We ran r2SCAN on SrNi3In2 (P6/mmm) and found that its Sr 4d partial density of states at the Fermi level per eV per Sr atom is 0.15, its Ni 3d partial density of states at the Fermi level per eV per Ni atom is 0.35, its In 5s partial density of states at the Fermi level per eV per In atom is 0.039 and its In 5p partial density of states at the Fermi level per eV per In atom is 0.28.

When NdMn2Si2 (I4/mmm) is calculated with r2SCAN, the Nd 5d partial density of states at the Fermi level per eV per Nd atom is 0.52, the Mn 3d partial density of states at the Fermi level per eV per Mn atom is 0.89 and the Si 3p partial density of states at the Fermi level per eV per Si atom is 0.24.

When C10H9Br4N3Pt (P2_1/m) is calculated with r2SCAN+rVV10, the m_h* (∥ b) is 0.85 m₀, the hole eff. mass (7° from a) is 9.3 m₀ and the hole effective mass at 7° from the normal to the ab plane is 16 m₀.

When the 119Sn nuclear gamma resonance (NGR) spectrum of BaIn3Sn2 (C2/m) is calculated with r2SCAN, the average Mössbauer isomer shift (IS) referenced to CaSnO3 or SnO2 is 2.16 mm/s.

We ran r2SCAN on Ni7Pt2Cu (P-1) and found that its g(E_F) is 0.83 per eV per atom.

When Pb6PoS5 (C2/m) is calculated with r2SCAN+rVV10, the shortest Pb–S bond length is 2.86 angstrom and the shortest Pb–Po bond length is 3.19 angstrom.

We ran r2SCAN+rVV10 shifted to the HSE06 gap on beta-CsBiS2 and found that its n(0) is 2.42, its ε_inf is 5.87, its optical constant n at 589 nm is 2.65, its birefringence Δn at long wavelengths is 0.240, its birefringence Δn at 589 nm is 0.333 and its optical absorption edge at 1 μm⁻¹ (direct transitions only) is 2.63 eV.

We ran r2SCAN+rVV10 on RbTlCu2I4 (I222) and found that its shortest Cu–I bond length is 2.43 angstrom, its shortest Tl–I bond length is 3.49 angstrom and its shortest Rb–I bond length is 3.59 angstrom.

When BaSnP2Se8 (P-3) is calculated with r2SCAN+rVV10, the average Bader volume of Ba is 28.4 Å3, the average Bader volume of Sn is 18.0 Å3, the average Bader volume of P is 15.3 Å3 and the average Bader volume of Se is 29.9 Å3.

When La3Ni2Au4 (C2/m) is calculated with r2SCAN, the g(E_F) is 0.72 per eV per atom.

We ran r2SCAN+U on Cs2PuF6 (P-3m1) and found that its saturation magnetization is 0.25 T.

When L12 CrPd3 is calculated with r2SCAN, the number of 3d electrons per chromium atom in filled states is 4.8, the Cr 3d-band center vs. E_F (occupied states) is -1.87 eV, the number of 4d electrons per palladium atom in filled states is 9.3 and the Pd 4d-band center vs. E_F (occupied states) is -2.82 eV.

We ran r2SCAN on Sc6NiRu2 (Fmmm) and found that its unscreened plasma frequency is 1.85 eV, its root-mean-square Fermi velocity is 2.73 ×10⁵ m/s, its ρ_0 × λ is 42.8 ×10⁻¹⁶ Ω m², its smallest principal plasma frequency is 1.26 eV, its largest intraband plasma frequency is 2.49 eV and its product of resistivity and electron mean free path along the most favourable axis is 27.0 ×10⁻¹⁶ Ω m².

We ran r2SCAN+rVV10 on Na2DyTmSe4 (P2/m) and found that its splitting of the top two valence bands is 0.00 eV.

When CrMnCo2 (I4/mmm) is calculated with r2SCAN, the imaginary dielectric function ε_2 (interband only) at 0.5 eV is 32, the imaginary dielectric function ε_2 (interband only) at 0.75 eV is 34, the imaginary dielectric function ε_2 (interband only) at 1 eV is 47, the imaginary dielectric function ε_2 (interband only) at 1.25 eV is 36, the imaginary dielectric function ε_2 (interband only) at 1.5 eV is 29 and the imaginary dielectric function ε_2 (interband only) at 2 eV is 34.

We ran r2SCAN on YbHfRh2 (P4/mmm) and found that its reflectance (λ = 450 nm) is 36 %, its reflectance (λ = 550 nm) is 47 %, its reflectance (λ = 633 nm) is 53 % and its reflectance (λ = 650 nm) is 54 %.

We ran r2SCAN on MnCoNiZn (F-43m) and found that its average Bader volume of Mn is 10.7 Å3, its average Bader volume of Co is 12.2 Å3, its average Bader volume of Ni is 12.6 Å3 and its average Bader volume of Zn is 11.3 Å3.

When C6H17Ag2N3O5S2 (P2_1) is calculated with r2SCAN+rVV10 shifted to the HSE06 gap, the optical absorption edge at 1 μm⁻¹ (direct transitions only) is 3.37 eV, the theoretical offset of the absorption onset above the band gap is 0.00 eV, the optical absorption edge at 10 μm⁻¹ (direct transitions only) is 3.53 eV, the α_direct at λ = 589 nm is 0.00 per μm and the photovoltaic efficiency limit of a 0.5 μm film from direct optical transitions is 1.7 %.

When FrEuMo2O8 (P-3m1) is calculated with r2SCAN+U shifted to the HSE06 gap, the optical absorption edge at 1 μm⁻¹ (direct transitions only) is 3.83 eV, the theoretical offset of the absorption onset above the band gap is 0.03 eV, the optical absorption edge at 10 μm⁻¹ (direct transitions only) is 7.64 eV, the α_direct at λ = 589 nm is 0.00 per μm and the photovoltaic efficiency limit of a 0.5 μm film from direct optical transitions is 0.2 %.

When CaY2Cu4Ga2 (C2/m) is calculated with r2SCAN, the Bader partial charge averaged over Ca sites is 1.37 e, the Bader partial charge averaged over Y sites is 1.57 e, the Bader partial charge averaged over Cu sites is -0.77 e and the Bader partial charge averaged over Ga sites is -0.72 e.

We ran r2SCAN on PdSc6S4 (Cmcm) and found that its g(E_F) is 0.48 per eV per atom.

We ran r2SCAN on LaNi2Sn (Pmma) and found that its imaginary dielectric function ε_2 (interband only) at 0.5 eV is 83, its imaginary dielectric function ε_2 (interband only) at 0.75 eV is 52, its imaginary dielectric function ε_2 (interband only) at 1 eV is 35, its imaginary dielectric function ε_2 (interband only) at 1.25 eV is 25, its imaginary dielectric function ε_2 (interband only) at 1.5 eV is 19 and its imaginary dielectric function ε_2 (interband only) at 2 eV is 16.

We ran r2SCAN+U on RaLa2Cr2TiO9 (Cmmm) and found that its electron effective mass along c is 1.2 m₀.

When Cu4TiTe4 (I-42m) is calculated with r2SCAN, the B_0 is 57 GPa.